DFT results

Crystal & Space group & Case & Theory & Remark & Result \\
\hline
a-Al$_{2}$O$_{3}$ (7.2 OH/nm²) & - & reaction [C6H13S]* + MoO2Cl2 → Cl* + [C6H13S]MoO2Cl at a full inhibitor layer of hexanethiol (bound by HexSH + OH* → C6H13S* + H2O; 4.5 per nm²), less one molecule per cell,, simulation cell cross-section 1.11 nm² & HSE06-D3(BJ)//r2SCAN+rVV10 & not checked against measurements; one patch of a glass that a learned potential made; the separated products may be too high; the slab has a lower form & overall energy change of reaction from isolated reactants to isolated products 0.41 eV \\
Al(N(CH$_{3}$)$_{2}$)3Cl* → Al(N(CH$_{3}$)$_{2}$)2Cl* + N(CH$_{3}$)$_{2}$* on the Al-terminated Al$_{3}$Ta(110) surface & - & - & rev-vdW-DF2 & the barrier may be too low, as DFT didn't follow the whole path & TS Al···N distance (bond cleavage) 2.94 Å; imaginary frequency of the transition state (magnitude, rigid slab) 34 1/cm; q$_{ads}$(TS), net Bader charge -1.64 e; zero-point energy correction to the forward activation energy -0.06 eV \\
W(110) with Ge in a quarter of its top layer & - & - & r2SCAN+rVV10 & the added element's arrangement is assumed & vacuum work function 4.72 eV \\
dinickel boride (Ni$_{2}$B) & I4/mcm & - & RPBE & not checked against measurements & electron-phonon coupling strength λ 0.211; transport e-ph coupling strength in the a direction, λ$_{tr}$,a 0.213; λ$_{tr}$,c 0.205; Allen-Dynes logarithmic average phonon frequency 26.1 meV \\